* Cs2UO4 (cesium monouranate) [I4/mmm], (100) face, 6.6 Å film: MACE-MPA-0 (machine-learned potential) surface energy 0.50 J/m^2
* MgS (magnesium sulphide) [P4_2/mnm], (001) face, 10.2 Å film: DFT-LDA surface energy 0.82 J/m^2
* Au3Cu [Pmmn], (100) surface, 11.6 Å film: hybrid DFT (HSE06) (remark: doubtful: it includes the strain energy of another functional's geometry) surface energy 0.85 J/m^2
* Au2Cu3 [R-3m], (0001) face, 7.1 Å film: r2SCAN+rVV10 surface energy 1.62 J/m^2 [measured: Cu0.6Au0.4 (alloy): mean surface energy 0.93 J/m² (1123 K)]
* V2ZnN [R-3m], (11-20) face, 8.6 Å film: DFT (r2SCAN) surface energy 2.37 J/m^2
* Au3InSbBi [P21/m], (001) surface, 8.8 Å film: rev-vdW-DF2 (remark: doubtful: it includes the strain energy of another functional's geometry) surface energy 0.63 J/m^2
* Hf2Te3 [P2_1/m], (010) face, 9.7 Å film: hybrid DFT (HSE06) (remark: doubtful: it includes the strain energy of another functional's geometry) surface energy 0.65 J/m^2
* TiNbMoCo [Imm2], (010) face, 6.4 Å film: DFT (r2SCAN) surface energy 2.43 J/m^2
* Rh2Au3Zn4 [P-3m1], (10-10) surface, 11.1 Å film: hybrid DFT (HSE06) (remark: doubtful: it includes the strain energy of another functional's geometry) surface energy 1.53 J/m^2
* RhPt2Zn [R-3m], (11-20) face, 9.6 Å film: DFT (r2SCAN) surface energy 1.97 J/m^2
* Nb2MoGe6 [C222], (001) face, 6.7 Å film: DFT (r2SCAN) surface energy 1.78 J/m^2
* Au3In2Bi2 [C2/m], (110) surface, 4.1 Å film: optB88-vdW (remark: doubtful: it includes the strain energy of another functional's geometry) surface energy 0.71 J/m^2
* Sr2Pd [I4/mcm], (101) surface, 5.1 Å film: DFT (r2SCAN) surface energy 0.46 J/m^2
* Ru4Rh [P-3m1], (10-10) surface, 9.3 Å film: DFT (r2SCAN) surface energy 3.05 J/m^2
* Mg2Y2Cu [Ibam], (010) face, 13.5 Å film: DFT-LDA (remark: doubtful: it includes the strain energy of another functional's geometry) surface energy 1.10 J/m^2
* Ag2HgGeSe4 [I-42m], (100) face, 11.8 Å film: DFT (r2SCAN) surface energy 0.39 J/m^2
* Sc4PdNi3 [R-3m], (10-10) face, 3.9 Å film: DFT (PBEsol) surface energy 1.61 J/m^2
* Ti2Ni2Sn [P4_2/mnm], (100) face, 13.5 Å film: hybrid DFT (HSE06) (remark: doubtful: it includes the strain energy of another functional's geometry) surface energy 2.07 J/m^2
* Zn3In [Cmcm], (010) surface, 12.6 Å film: hybrid DFT (HSE06) (remark: doubtful: it includes the strain energy of another functional's geometry) surface energy 0.39 J/m^2
* Sn2Te5 [C2/m], (010) surface, 6.4 Å film: BEEF-vdW (remark: doubtful: it includes the strain energy of another functional's geometry) surface energy 0.29 J/m^2
* Y2InN [Cmcm], (001) face, 7.2 Å film: r2SCAN+D3(BJ) surface energy 1.20 J/m^2
* AgAsS [Pnma], (001) face, 5.9 Å film: DFT-LDA (remark: doubtful: it includes the strain energy of another functional's geometry) surface energy 0.79 J/m^2
* ordered Hf0.25Zr0.5Ti0.25N [C2/m], (010) face, 6.3 Å film: hybrid DFT (HSE06) (remark: doubtful: it includes the strain energy of another functional's geometry) surface energy 2.88 J/m^2
* Pd4Sn [Fdd2], (100) surface, 9.6 Å film: HISS (remark: doubtful: it includes the strain energy of another functional's geometry) surface energy 1.05 J/m^2